Simulation summary

Calculations on Ti adlayer on the mixed N/Ti-terminated TiN(100) surface (1.07 nm² surface supercell) with optB88-vdW//rev-vdW-DF2 (remark: not checked against measurements; lies above a mixture of thinner and denser layers in rev-vdW-DF2; the program warned about an electronic state) yield an adlayer formation energy per adsorbate at 7.5/nm², with bulk Ti as the reference state of 0.51 eV and an adlayer formation energy per adsorbate at 13.0/nm², with bulk Ti as the reference state of 0.17 eV.